{"formula": "PdPtAg", "sg": "P3m1", "xc": "DFT-r2SCAN", "N(E_F) with SOC [per eV per atom]": 0.96}